compound  space group  case  functional  remark  substitution energy [eV]
beta-Y2Si2O7  -  substitutional Ba impurity at the Y site (Ba_Y), substitution level 1/6  r2SCAN+D3(BJ)-ATM  -  4.93
Sr2Au2Bi  P4/mbm, #127  substitutional In impurity at the Au site (In_Au), substitution level 1/12  HSE06  doubtful: it includes the strain energy of another functional's geometry  0.62
Nb6MnAl  Pm-3  Cr substituting for Mn, 1 in 4  SOGGA  -  0.41
PtPdNi6  P4/mmm, #123  substitutional In impurity at the Pd site (In_Pd), substitution level 1/4  PBEsol  -  -0.24
Pt2CuIn4  R-3m, #166  substitutional Ag impurity at the Pt site (Ag_Pt), substitution level 1/8  SevenNet-l3i5 (machine-learned potential)  -  1.21
Ti2Pt9In  P4/mmm, #123  substitutional Mo impurity at the Ti site (Mo_Ti), substitution level 1/4  r2SCAN  -  3.06
BaAl4O7  C2/c, #15  substitutional Si impurity at the Al site (Si_Al) (site 2 of 2), substitution level 1/8  PBEsol  -  2.73
HfPd3Te7Se  P3m1  Br substituting for Te (site 2 of 7), 1 in 21  r2SCAN+rVV10  -  -0.59
Pt3In  C2/m, #12  substitutional Sn impurity at the In site (Sn_In), substitution level 1/8  r2SCAN+rVV10+SOC  doubtful: it includes the strain energy of another functional's geometry  0.30
ScRuGa3  Pm-3m  Zn substituting for Ga (14-fold site), 1 in 18  MS-PBEl  doubtful: it includes the strain energy of another functional's geometry  0.29
Hf2Zr2N3  P-1, #2  substitutional S impurity at the N site (S_N) (next to 2 Hf and 4 Zr), substitution level 1/12  HSE06  doubtful: it includes the strain energy of another functional's geometry  2.03
chalcopyrite CdGeAs2  -  substitutional Bi impurity at the Cd site (Bi_Cd), substitution level 1/8  PBEsol  doubtful  1.60
La8CoCu2  C2/m, #12  substitutional Ni impurity at the Cu site (Ni_Cu), substitution level 1/6  BEEF-vdW  doubtful: it includes the strain energy of another functional's geometry  -0.36
hexagonal Mg3BN3  -  substitutional Ru impurity at the Mg site (Ru_Mg) (4-fold site), substitution level 1/18  HSE06  doubtful: it includes the strain energy of another functional's geometry  4.61
Ag2Cu  P3m1, #156  substitutional Pd impurity at the Ag site (Pd_Ag) (site 6 of 6), substitution level 1/24  r2SCAN+D3(BJ)-ATM+SOC  -  -0.47
KLa2TaO6  R3, #146  substitutional Cs impurity at the K site (Cs_K), substitution level 1/4  PBEsol  -  0.51
pyrochlore Tl2Pt2O7  -  substitutional In impurity at the Tl site (In_Tl), substitution level 1/8  PBEsol  -  -2.07
NbCo4Ni  F-43m  Ta substituting for Nb, 1 in 4  SevenNet-l3i5 (machine-learned potential)  -  -0.28
Ti3TaIn2  P4/mmm, #123  substitutional vanadium impurity at the Ta site, substitution level 1/4  r2SCAN  -  0.06
MgHgZnTe3  Cm, #8  substitutional Cd impurity at the Hg site (Cd_Hg), substitution level 1/6  r2SCAN+SOC  doubtful: it includes the strain energy of another functional's geometry  -0.68
beta-GaSe  P63/mmc  Rh substituting for Se, 1 in 16  HSE06+D3(BJ)  doubtful: it includes the strain energy of another functional's geometry  3.05
MgAuIn  F-43m, #216  substitutional Sn impurity at the In site (Sn_In), substitution level 1/16  r2SCAN+D3(BJ)  doubtful  -0.15
Hf6In5Sb  Cmmm, #65  substitutional Zn impurity at the In site (Zn_In) (site 2 of 3), substitution level 1/15  HSE06  doubtful: it includes the strain energy of another functional's geometry  0.34
C15 NbCr2  Fd-3m, #227  substitutional Sn impurity at the Nb site (Sn_Nb), substitution level 1/8  rev-vdW-DF2  doubtful: it includes the strain energy of another functional's geometry  0.14